Computed values

a-SiO2 slab with 4.1 surface OH per nm², tricarbonyl(trimethylenemethane)ruthenium adsorbed on a full inhibitor layer of (dimethylamino)dimethyl(3,3,3-trifluoropropyl)silane (bound by SiMe2(C2H4CF3)(NMe2) + H* → SiC5H10F3* + C2H7N; 2.1 per nm²), less one molecule per cell,, A = 1.45 nm² per cell
functional: transition-state theory on rev-vdW-DF2//r2SCAN+rVV10
remark: not checked against measurements; one patch of a glass that a learned potential made; the slab has a lower form; with estimated vibrations
Arrhenius parameter E_a of molecular desorption at 250 °C: 0.48 eV
log10 of the molecular desorption rate constant in s⁻¹ at 150 °C: 11.8
log10 of the molecular desorption rate constant in s⁻¹ at 250 °C: 12.9

bare cubic TaN(100), distorted, HfCl4 adsorbed on a full inhibitor layer of acetic acid (bound by AcOH → C2H3O2* + ½ H2; 5.2 per nm²), less one molecule per cell,, 1.54 nm² cell
functional: transition-state theory on optB88-vdW//r2SCAN+rVV10
remark: not checked against measurements; its electronic state is in doubt; the ideal slab's distortion is peculiar to this cell; with estimated vibrations
Arrhenius parameter E_a of molecular desorption at 250 °C: 2.77 eV
log10 of the molecular desorption rate constant in s⁻¹ at 150 °C: -15.0
log10 of the molecular desorption rate constant in s⁻¹ at 250 °C: -8.7
log10 of the molecular desorption rate constant in s⁻¹ at 350 °C: -4.4

clean molybdenum (110) surface, Mo(CO)6 adsorbed on a full inhibitor layer of octylphosphonic acid (bound by OctPO3H2 → PC8H18O3* + ½ H2; 5.9 per nm²), less one molecule per cell,, A = 1.54 nm² per cell
functional: transition-state theory on r2SCAN+rVV10
remark: not checked against measurements; the reference layer relaxed to a lower form; with estimated vibrations
Arrhenius parameter E_a of molecular desorption at 250 °C: 0.47 eV
log10 of the prefactor of molecular desorption in s⁻¹ at 250 °C: 16.4
log10 of the molecular desorption rate constant in s⁻¹ at 150 °C: 10.8
log10 of the molecular desorption rate constant in s⁻¹ at 250 °C: 11.9
log10 of the molecular desorption rate constant in s⁻¹ at 350 °C: 12.6

H/O/TiN(111) with a full O layer on the next-layer N sites and an H:O ratio of 1:3, H sitting on O, (benzene)(1,3-cyclohexadiene)ruthenium adsorbed, A = 0.93 nm² per cell
functional: transition-state theory on optB88-vdW//r2SCAN+rVV10
remark: not checked against measurements
Arrhenius parameter E_a of molecular desorption at 250 °C: 0.92 eV
log10 of the molecular desorption rate constant in s⁻¹ at 150 °C: 6.5
log10 of the molecular desorption rate constant in s⁻¹ at 250 °C: 8.6
log10 of the molecular desorption rate constant in s⁻¹ at 350 °C: 10.0
log10 of the molecular desorption rate constant in s⁻¹ at 450 °C: 11.0

bare Ru(0001), Co(CO)3(NO) adsorbed, 1.01 nm² cell
functional: transition-state theory on rev-vdW-DF2//r2SCAN+rVV10
remark: this method missed its lab check on desorption
Arrhenius parameter E_a of molecular desorption at 250 °C: 3.54 eV
log10 of the molecular desorption rate constant in s⁻¹ at 150 °C: -22.2
log10 of the molecular desorption rate constant in s⁻¹ at 250 °C: -14.1
log10 of the molecular desorption rate constant in s⁻¹ at 350 °C: -8.6
log10 of the molecular desorption rate constant in s⁻¹ at 450 °C: -4.7

clean copper (111) surface, (benzene)(1,3-cyclohexadiene)ruthenium adsorbed, A = 0.88 nm² per cell
functional: transition-state theory on r2SCAN+rVV10
Arrhenius parameter E_a of molecular desorption at 250 °C: 0.85 eV
log10 of the prefactor of molecular desorption in s⁻¹ at 250 °C: 17.0
log10 of the molecular desorption rate constant in s⁻¹ at 150 °C: 6.9
log10 of the molecular desorption rate constant in s⁻¹ at 250 °C: 8.8
log10 of the molecular desorption rate constant in s⁻¹ at 350 °C: 10.1
log10 of the molecular desorption rate constant in s⁻¹ at 450 °C: 11.0

amorphous MoO3 with 4.1 OH/nm² (model of the native oxide on Mo), bis(cyclopentadienyl)ruthenium adsorbed, A = 1.46 nm² per cell
functional: transition-state theory on rev-vdW-DF2//r2SCAN+rVV10
remark: not checked against measurements; a structure isn't fully relaxed; an electron probably moves on adsorption; one patch of a glass that a learned potential made; the adsorbed molecule is an ion
Arrhenius parameter E_a of molecular desorption at 250 °C: 0.73 eV
log10 of the molecular desorption rate constant in s⁻¹ at 150 °C: 7.2
log10 of the molecular desorption rate constant in s⁻¹ at 250 °C: 8.8
log10 of the molecular desorption rate constant in s⁻¹ at 350 °C: 9.9
log10 of the molecular desorption rate constant in s⁻¹ at 450 °C: 10.7

Cu2O(100) with 5.6×10¹⁴ cm⁻² bridging OH (copper native oxide model), bis(ethylcyclopentadienyl)ruthenium adsorbed on a full inhibitor layer of 3-hexyne (bound by hexyne + H* → C6H11*; 2.8 per nm²), A = 1.43 nm² per cell
functional: transition-state theory on r2SCAN+rVV10
remark: not checked against measurements; with estimated vibrations
Arrhenius parameter E_a of molecular desorption at 250 °C: 0.66 eV
log10 of the prefactor of molecular desorption in s⁻¹ at 250 °C: 18.2
log10 of the molecular desorption rate constant in s⁻¹ at 150 °C: 10.3
log10 of the molecular desorption rate constant in s⁻¹ at 250 °C: 11.9
log10 of the molecular desorption rate constant in s⁻¹ at 350 °C: 12.9

bare Pt(111), tricarbonyl(trimethylenemethane)ruthenium adsorbed on a full inhibitor layer of 3-hexyne (bound by hexyne → C6H9* + ½ H2; 3.0 per nm²), 1.67 nm² cell
functional: transition-state theory on optB88-vdW//r2SCAN+rVV10
remark: not checked against measurements; with estimated vibrations
Arrhenius parameter E_a of molecular desorption at 250 °C: 0.66 eV
log10 of the molecular desorption rate constant in s⁻¹ at 150 °C: 9.6
log10 of the molecular desorption rate constant in s⁻¹ at 250 °C: 11.2
log10 of the molecular desorption rate constant in s⁻¹ at 350 °C: 12.2

amorphous HfO2 with 6.7 OH per nm², (dimethylamino)dimethyl(3,3,3-trifluoropropyl)silane adsorbed, 1.19 nm² cell
functional: transition-state theory on rev-vdW-DF2//r2SCAN+rVV10
remark: not checked against measurements; one patch of a glass that a learned potential made
Arrhenius parameter E_a of molecular desorption at 250 °C: 0.91 eV
log10 of the molecular desorption rate constant in s⁻¹ at 150 °C: 9.3
log10 of the molecular desorption rate constant in s⁻¹ at 250 °C: 11.4
log10 of the molecular desorption rate constant in s⁻¹ at 350 °C: 12.8

clean tungsten (110) surface, MoCl5 adsorbed on a full inhibitor layer of 1,2-ethanedithiol (bound by ethanedithiol → C2H5S2* + ½ H2; 3.4 per nm²), less one molecule per cell,, A = 1.48 nm² per cell
functional: transition-state theory on optB88-vdW//r2SCAN+rVV10
remark: not checked against measurements; the inhibitors move aside, over an unknown barrier; with estimated vibrations
Arrhenius parameter E_a of molecular desorption at 400 °C: 5.11 eV
log10 of the molecular desorption rate constant in s⁻¹ at 250 °C: -30.5
log10 of the molecular desorption rate constant in s⁻¹ at 400 °C: -19.6
log10 of the molecular desorption rate constant in s⁻¹ at 550 °C: -12.6

disordered RuO2 layer on Ru(0001), with 3.8 OH per nm² (a model of ruthenium's native oxide), HfCl4 adsorbed on a full inhibitor layer of butanethiol (bound by BuSH + OH* → C4H9S* + H2O; 3.8 per nm²), less one molecule per cell,, A = 1.57 nm² per cell
functional: transition-state theory on rev-vdW-DF2//r2SCAN+rVV10
remark: not checked against measurements; its electronic state is in doubt; one patch of a glass that a learned potential made; the reference layer relaxed to a lower form; with estimated vibrations
Arrhenius parameter E_a of molecular desorption at 250 °C: 1.32 eV
log10 of the molecular desorption rate constant in s⁻¹ at 150 °C: 3.0
log10 of the molecular desorption rate constant in s⁻¹ at 250 °C: 6.0
log10 of the molecular desorption rate constant in s⁻¹ at 350 °C: 8.0

hexagonal La2O3(0001) surface with a hydroxyl density of 10.0 OH/nm², tricarbonyl(trimethylenemethane)ruthenium adsorbed on a full inhibitor layer of aniline (bound by aniline + OH* → C6H6N* + H2O; 3.3 per nm²), less one molecule per cell,, A = 1.20 nm² per cell
functional: transition-state theory on optB88-vdW//r2SCAN+rVV10
remark: not checked against measurements; the slab has a lower form; the surface has many forms, and lower ones may exist; with estimated vibrations
Arrhenius parameter E_a of molecular desorption at 250 °C: 0.85 eV
log10 of the molecular desorption rate constant in s⁻¹ at 150 °C: 7.4
log10 of the molecular desorption rate constant in s⁻¹ at 250 °C: 9.3
log10 of the molecular desorption rate constant in s⁻¹ at 350 °C: 10.6

bare Co(0001), MoCl5 adsorbed on a full inhibitor layer of butylphosphonic acid (bound by BuPO3H2 → PC4H10O3* + ½ H2; 5.4 per nm²), 1.47 nm² cell
functional: transition-state theory on optB88-vdW//r2SCAN+rVV10
remark: not checked against measurements; the adsorbed precursor is ionized, so this holds only at about one per cell; with estimated vibrations
Arrhenius parameter E_a of molecular desorption at 400 °C: 0.86 eV
log10 of the molecular desorption rate constant in s⁻¹ at 250 °C: 8.5
log10 of the molecular desorption rate constant in s⁻¹ at 400 °C: 10.4
log10 of the molecular desorption rate constant in s⁻¹ at 550 °C: 11.6

Si0.5Ge0.5(100), with OH on each dimer's Si and H on its Ge, on alternate sides of the row, MoO2Cl2 adsorbed, 1.22 nm² cell
functional: transition-state theory on optB88-vdW//r2SCAN+rVV10
remark: not checked against measurements; a lower, reacted state exists; one random arrangement of the alloy
Arrhenius parameter E_a of molecular desorption at 250 °C: 0.81 eV
log10 of the molecular desorption rate constant in s⁻¹ at 150 °C: 8.0
log10 of the molecular desorption rate constant in s⁻¹ at 250 °C: 9.9
log10 of the molecular desorption rate constant in s⁻¹ at 350 °C: 11.1
log10 of the molecular desorption rate constant in s⁻¹ at 450 °C: 12.0

amorphous Si3N4 with 4.3 NH2 and 4.3 NH per nm², HfCl4 adsorbed on a full inhibitor layer of (3-aminopropyl)triethoxysilane (bound by APTES → SiC9H22NO3* + H*; 1.7 per nm²), less one molecule per cell,, 1.16 nm² cell
functional: transition-state theory on HSE06-D3(BJ)//r2SCAN+rVV10
remark: not checked against measurements; one patch of a glass that a learned potential made; the slab has a lower form; with estimated vibrations
Arrhenius parameter E_a of molecular desorption at 250 °C: 2.65 eV
log10 of the molecular desorption rate constant in s⁻¹ at 150 °C: -12.8
log10 of the molecular desorption rate constant in s⁻¹ at 250 °C: -6.7
log10 of the molecular desorption rate constant in s⁻¹ at 350 °C: -2.7